## HfNb2O7 (R-3m)
DFT-PBE results
net magnetic moment μ: 0.0 μB/atom

## Mn3Zn (P4/mmm)
DFT-r2SCAN results
net magnetic moment μ: 1.0 μB/atom

## Sr2LaTa3O11 (Immm)
DFT-HSE06 results
net magnetic moment μ: 0.0 μB/atom

## YWO3N (Pc)
r2SCAN+rVV10 results
net magnetic moment μ: 0.0 μB/atom

## Tl4Mg2FeCl11 (Amm2)
r2SCAN+U+rVV10 results
net magnetic moment μ: 0.0 μB/atom

## BaNi2GeP (Pnma)
r2SCAN+rVV10 results
net magnetic moment μ: 0.0 μB/atom

## YF (P-3m1)
DFT-PBE results
net magnetic moment μ: 0.0 μB/atom

## K2Cu3Mn3O12 (P2)
r2SCAN+U results
remark: the magnetic order is undecided
net magnetic moment μ: 0.2 μB/atom